With r²SCAN, we obtain for Y_Al in Al7BN8 (space group Cm) (an ordered alloy, on the 4b site with 4 N neighbours at a mean 1.90 Å) a dNN(Y–N) at q = +3 of 2.14 angstrom, a distance of the Y atom from the lattice site, charge +3 of 0.34 angstrom, a dNN(Y–N) at q = +2 of 2.14 angstrom, a distance of the Y atom from the lattice site, charge +2 of 0.33 angstrom, a dNN(Y–N) at q = 0 of 2.13 angstrom and a distance of the Y atom from the lattice site, charge 0 of 0.08 angstrom.
Calculations on Y_Si in β-trisilicon tetranitride with HSE06 (remark: this charge state isn't settled) yield a dNN(Y–N) at q = +1 of 2.19 angstrom, a distance of the Y atom from the lattice site, charge +1 of 2.11 angstrom, a dNN(Y–N) at q = 0 of 2.17 angstrom, a distance of the Y atom from the lattice site, charge 0 of 2.10 angstrom, a dNN(Y–N) at q = -1 of 2.09 angstrom and a distance of the Y atom from the lattice site, charge -1 of 0.19 angstrom.
Calculations on Y_Ta in anosovite-type tritantalum pentanitride (on the 4c site with 6 N neighbours at a mean 2.08 Å) with HSE06 (remark: this charge state isn't settled) yield a dNN(Y–N) at q = -2 of 2.19 angstrom and a distance of the Y atom from the lattice site, charge -2 of 0.01 angstrom.
With DD-RSH-CAM, we obtain for Y on B's site in h-BN (space group P63/mmc) a dNN(Y–N) at q = -1 of 2.10 angstrom and a distance of the Y atom from the lattice site, charge -1 of 1.10 angstrom.